First-principles data

Q: What does PBE give for bismuth at the selenium position in NbSe2TaTe2 (space group P-6m2) (1 of 8 replaced) (remark: doubtful: it includes the strain energy of another functional's geometry)?
A: The energy of substitution is 2.21 eV.

Task: estimate the r²SCAN result for a neutral iron antisite on the nickel site in B2FeNi (space group C2/m) (24 atoms/cell).
Answer: electronic density of states near the Fermi level (within about 0.4 eV) 0.441 states/eV per atom, spin polarisation in the vicinity of the Fermi level -14.57 %, cell spin magnetic moment 7.507 μ_B and highest spin magnetic moment among all atomic sites 1.396 μ_B

Task: estimate the r²SCAN result for ordered GaP0.4As0.6 (space group Imm2).
Answer: harmonic average of the effective mass of holes over crystal directions 0.194 m_0

Q: What does LDA (VWN) give for an ultrathin sheet of 1T-Se2Ti (3L)?
A: The electronic density of states near the Fermi level (within about 0.2 eV) is 0.311 states/eV per atom.

Task: estimate the HSEsol result for a sheet of SnGeSe2.
Answer: calculated band-gap energy 1.44 eV

Q: What does r²SCAN give for ordered Sc0.5In0.5N(110) (space group P4/mmm) (9.1 Å thick layer)?
A: The ionization potential (IP) is 3.88 eV.

Task: estimate the PET-OMat-S (machine-learned potential) result for scandium at the tantalum position in CaFe4Ta (space group F-43m) (1 of 4 replaced).
Answer: energy of substitution -0.53 eV

Task: estimate the MS2 result for Al3InSb4 (space group P-43m).
Answer: mixing enthalpy with respect to F-43m InSb and F-43m AlSb 6.574 meV per atom